First-principles data

a Si dangling bond (backed by three C) with added SH near the interface of SiO2 on the polar faces of 4H-SiC (model 3) (in the 4H-SiC, 0.7 Å away from interface 1 with SiO$_2$, Si face (0001)) was studied in hybrid DFT (HSE06) (remark: one site in one model; one charge is only metastable; a lower structure may be missing; the carrier is trapped on other atoms nearby; its depth differs with its charge; this method missed its lab check), where its ε(0/-1) − E$_{VBM}$, 4H-SiC equals 3.47 eV.